## Al₄Ga₂Ba₃ (space group C2/m, #12)
DFT-r2SCAN results
interband ε2 at 0.5 eV: 39
interband ε2 at 0.75 eV: 23
interband ε2 at 1 eV: 21
interband ε2 at 1.25 eV: 17
interband ε2 at 1.5 eV: 16
interband ε2 at 2 eV: 16

## MoKO₂F₃ (space group Imma, #74)
DFT-r2SCAN results
average atomic basin volume of potassium from Bader analysis: 21.9 Å³
average atomic basin volume of molybdenum from Bader analysis: 8.9 Å³
average atomic basin volume of oxygen from Bader analysis: 17.9 Å³
average atomic basin volume of fluorine from Bader analysis: 15.0 Å³

## Sr3Ir2Sn2 (space group Pbcm)
DFT-r2SCAN results
5d orbital population per Ir atom (occupied states): 8.5
occupied Ir 5d band centre relative to EF: -1.93 eV
5s orbital population per Sn atom (occupied states): 1.6
occupied Sn 5s band centre relative to EF: -7.49 eV
5p orbital population per Sn atom (occupied states): 3.4
occupied Sn 5p band centre relative to EF: -2.29 eV

## RuHf₂B₂ (space group P4/mbm, #127)
DFT-r2SCAN results
remark: metallic, and in good metals electrons carry most of the heat
K/μ: 1.35
longitudinal wave velocity: 6.06 km s⁻¹
transverse wave speed cT: 3.70 km s⁻¹
average elastic wave velocity vm: 4.09 km s⁻¹
ΘD: 521 K
minimum phonon thermal conductivity: 1.4 W/(m·K)

## PaCrYO₆ (space group P312, #149)
DFT-r2SCAN results
spacing between the uppermost valence band and the next one of like spin: 0.05 eV

## TaGaBa₄O₈ (space group Cmmm, #65)
r2SCAN shifted to the HSE06 gap results
long-wavelength index of refraction: 1.99
electronic part of the relative permittivity (εel): 3.98
refractive index at 589 nm: 2.03
birefringence Δn at long wavelengths: 0.014
589 nm birefringence: 0.015
constringence: 37

## Zr₂S (space group Pnma, #62)
DFT-r2SCAN results
product of resistivity and electron mean free path along the least favourable axis: 40.5 ×10⁻¹⁶ Ω m²

## CaLa2GaO (space group P4/mmm)
DFT-r2SCAN results
ε′(633 nm): -3.0
Im(ε) at 633 nm: 18

## V₂Zn₄O₉ (space group P2₁, #4)
DFT-r2SCAN results
electron effective mass mn* (density of states): 5.3 m_0
effective density of states for electrons at T = 300 K: 3.1e+20 per cm³
E_CB2 − E_CB1: 0.11 eV
mh*: 3.1 m_0
density-of-states mass md* for holes: 5.9 m_0
VB effective density of states at 300 K: 3.6e+20 per cm³

## SnAu₆Pd₁₂ (space group R-3, #148)
DFT-r2SCAN results
tin electric field gradient (Vzz): -0.42 ×10²¹ V/m²
Sn quadrupolar asymmetry parameter ηQ: 0.00

## Pt₂Rh₅Fe (space group I4/mmm, #139)
r2SCAN + SOC results
magnetocrystalline anisotropy constant: 1.01 MJ/m³
magnetocrystalline anisotropy energy: 0.71 meV per magnetic atom

## LiErO2 (space group P21/c)
DFT-r2SCAN results
elastic modulus c44: 63.2 GPa
elastic modulus c55: 63.7 GPa
elastic modulus c66: 56.4 GPa
elastic modulus c15: 43.1 GPa
elastic modulus c25: 2.0 GPa
elastic modulus c35: 29.2 GPa

## Sn₂Ti₆P (space group P-62m, #189)
DFT-r2SCAN results
N(EF) including spin-orbit coupling: 0.66 per eV per atom

## InAg₃Mg₂ (space group Cmmm, #65)
DFT-r2SCAN results
hyperbolic window width: 0.00 eV
absorptive part ε2 of the interband dielectric function averaged from 800 to 2500 nm: 22

## EuPd (space group Cmcm)
DFT-r2SCAN results
mean atomic volume: 24.8 Å3/atom

## CsInH (space group R-3m)
r2SCAN+rVV10 results
magnitude of the In quadrupole coupling constant: 78.0 MHz
maximum indium nuclear quadrupole resonance (NQR) frequency: 13.0 MHz
hydrogen electric field gradient (Vzz): 0.48 ×10²¹ V/m²
H quadrupolar asymmetry parameter ηQ: 0.00
magnitude of the H quadrupole coupling constant: 0.033 MHz
maximum hydrogen nuclear quadrupole resonance (NQR) frequency: 0.025 MHz

## TaMn2Pt3 (space group P4/mmm)
DFT-r2SCAN results
net spin moment: 0.00 μB/atom

## La6Ni2Ru (space group P21/c)
DFT-r2SCAN results
E_form: -0.20 eV per atom

## MoAgKCl₆ (space group P-31c, #163)
r2SCAN+U+rVV10 shifted to the HSE06 gap results
long-wavelength index of refraction: 2.02
electronic part of the relative permittivity (εel): 4.06
refractive index at 589 nm: 1.88
birefringence Δn at long wavelengths: 0.261
589 nm birefringence: 0.063
direct absorption onset at α = 1 μm⁻¹: 1.32 eV

## C₂₈H₂₂N₄O₂ (space group P-1, #2)
r2SCAN+rVV10 results
theoretical minimum direct band gap: 2.71 eV

## RbSH (space group R3m, #160)
r2SCAN+rVV10 results
energy separation between the two highest valence bands: 0.00 eV

## Nd5As4O12Cl3 (space group P2/c)
DFT-r2SCAN results
K/μ: 1.90
longitudinal wave velocity: 4.75 km s⁻¹
transverse wave speed cT: 2.64 km s⁻¹
average elastic wave velocity vm: 2.94 km s⁻¹
ΘD: 345 K
minimum phonon thermal conductivity: 0.87 W/(m·K)

## Mg2Rh4GaSn (space group P4/mmm)
DFT-r2SCAN results
reflectivity at 450 nm: 47 %
reflectivity at 550 nm: 52 %
reflectivity at 633 nm: 52 %
reflectivity at 650 nm: 52 %

## Zn₆PtMg₂ (space group P-3m1, #164)
DFT-r2SCAN results
Pt 5d partial density of states at the Fermi level per eV per Pt atom: 0.21
Zn 3d partial density of states at the Fermi level per eV per Zn atom: 0.007

## AlCa₂Si (space group P2₁/m, #11)
DFT-r2SCAN results
ε′(633 nm): 5.0
Im(ε) at 633 nm: 16

## Ta₂Mn₂O₇ (space group C2/m, #12)
r2SCAN+U results
manganese electric field gradient (Vzz): -3.06 ×10²¹ V/m²
Mn quadrupolar asymmetry parameter ηQ: 0.63
magnitude of the Mn quadrupole coupling constant: 24.4 MHz
maximum manganese nuclear quadrupole resonance (NQR) frequency: 6.87 MHz
tantalum electric field gradient (Vzz): -6.00 ×10²¹ V/m²
Ta quadrupolar asymmetry parameter ηQ: 1

## AgBSe2 (space group P-1)
r2SCAN+rVV10 shifted to the HSE06 gap results
long-wavelength index of refraction: 2.40
electronic part of the relative permittivity (εel): 5.76
refractive index at 589 nm: 2.65
birefringence Δn at long wavelengths: 0.428
589 nm birefringence: 0.712
direct absorption onset at α = 1 μm⁻¹: 2.53 eV

## Al₃PtLa₂ (space group R-3m, #166)
DFT-r2SCAN results
E_form: -0.78 eV per atom

## SrNaKBr₄ (space group Imma, #74)
r2SCAN+rVV10 results
average electron effective mass: 0.41 m_0

## Ca2Rh3Ir3B4 (space group P2/m)
DFT-r2SCAN results
plasma frequency: 3.89 eV
√⟨v_F²⟩: 6.67 ×10⁵ m/s
ρ0λ product: 22.5 ×10⁻¹⁶ Ω m²
ωp,min: 3.72 eV
largest principal value of ωp: 4.16 eV
figure of merit ρλ along the optimal transport axis: 19.3 ×10⁻¹⁶ Ω m²

## YIn3Cl6 (space group P21/c)
r2SCAN+rVV10 results
4d orbital population per Y atom (occupied states): 1.6
5s orbital population per In atom (occupied states): 1.9
normalized first moment of the occupied In 5s projected density of states about the VBM: -2.06 eV
5p orbital population per In atom (occupied states): 0.8
3p orbital population per Cl atom (occupied states): 5.4
normalized first moment of the occupied Cl 3p projected density of states about the VBM: -2.81 eV

## ZrHf₂YN₄ (space group Imma, #74)
DFT-r2SCAN results
perceptual lightness L*: 94
CIELAB red-green coordinate a*: -9
CIELAB b*: 30
CIELAB chroma C*: 32